Computed values

At the MACE-MPA-0+D3(BJ) (machine-learned potential) level, LaSc2N3 [P-3m1, trigonal] shows a bulk modulus B0 of 171 GPa.
According to PET-OMat-S (machine-learned potential), Ru2PtNi [Cmmm] has a bulk modulus B0 of 253 GPa.
According to MACE-MPA-0 (machine-learned potential), RuNiGeSi [Pm, monoclinic] has a bulk modulus B0 of 160 GPa.
At the PBEsol level, YAl4N5 [I4/mmm, tetragonal] shows a bulk modulus B0 of 211 GPa.